Calculated properties

At the the study of adsorption in BEEF-vdW (on RPBE's structures) level, the (001) VNiAl surface in P4mm, tetragonal (slab: large) shows a BEEF-vdW ensemble standard deviation of the OH adsorption energy of 0.24 eV.

According to the study of adsorption in BEEF-vdW (on RPBE's structures), the (11$\bar{2}$2) Nb$_5$Ga$_4$ surface in P6$_3$/mcm, hexagonal (slab: large) has a BEEF-vdW ensemble standard deviation of the OH adsorption energy of 0.22 eV.

At the the study of adsorption in BEEF-vdW (on RPBE's structures) level, the (10$\bar{1}$1) BaYMg$_{17}$ surface in R3m, rhombohedral shows a BEEF-vdW ensemble standard deviation of the OH adsorption energy of 0.29 eV, a σ$_{BEEF}$-vdW(ΔE$_{ads}$(Cl)) of 0.24 eV and a BEEF-vdW ensemble spread of the difference between the Cl* and OH* binding energies of 0.10 eV.

At the the study of adsorption in BEEF-vdW (on RPBE's structures) level, the (013) surface of Nd2Au5Zn5 in Pmmm shows a BEEF-vdW ensemble standard deviation of the OH adsorption energy of 0.45 eV, a σ$_{BEEF}$-vdW(ΔE$_{ads}$(Cl)) of 0.28 eV and a BEEF-vdW ensemble spread of the difference between the Cl* and OH* binding energies of 0.19 eV.

At the the study of adsorption in BEEF-vdW (on RPBE's structures) level, the (10$\bar{1}$0) Ti$_2$InN MAX phase surface (slab: large) shows a BEEF-vdW ensemble standard deviation of the OH adsorption energy of 0.30 eV.

According to the study of adsorption in BEEF-vdW (on RPBE's structures), the AgCu4Er (111) surface in F-43m has a BEEF-vdW ensemble standard deviation of the OH adsorption energy of 0.24 eV, a σ$_{BEEF}$-vdW(ΔE$_{ads}$(Cl)) of 0.21 eV and a BEEF-vdW ensemble spread of the difference between the Cl* and OH* binding energies of 0.07 eV.

At the the study of adsorption in BEEF-vdW (on RPBE's structures) level, the (301) CuAu$_6$Zn$_2$ surface in P4$_2$/mnm, tetragonal shows a BEEF-vdW ensemble standard deviation of the OH adsorption energy of 0.46 eV, a BEEF-vdW ensemble standard deviation of the OOH adsorption energy of 0.56 eV and a BEEF-vdW ensemble uncertainty in the adsorption energy difference between OH and OOH of 0.16 eV.

At the the study of adsorption in BEEF-vdW (on RPBE's structures) level, the (101) Cu$_3$AsSe$_2$S$_2$ surface in C2, monoclinic shows a BEEF-vdW ensemble standard deviation of the OH adsorption energy of 0.12 eV, a BEEF-vdW ensemble standard deviation of the OOH adsorption energy of 0.25 eV and a BEEF-vdW ensemble uncertainty in the adsorption energy difference between OH and OOH of 0.19 eV.

At the the study of adsorption in BEEF-vdW (on RPBE's structures) level, the (001) Er$_2$NiCu surface in Amm2, orthorhombic shows a BEEF-vdW ensemble standard deviation of the OH adsorption energy of 0.27 eV, a σ$_{BEEF}$-vdW(ΔE$_{ads}$(Cl)) of 0.20 eV and a BEEF-vdW ensemble spread of the difference between the Cl* and OH* binding energies of 0.11 eV.

According to the study of adsorption in BEEF-vdW (on RPBE's structures), the (100) Hf$_3$CSb surface in Cmcm, orthorhombic has a BEEF-vdW ensemble standard deviation of the OH adsorption energy of 0.20 eV.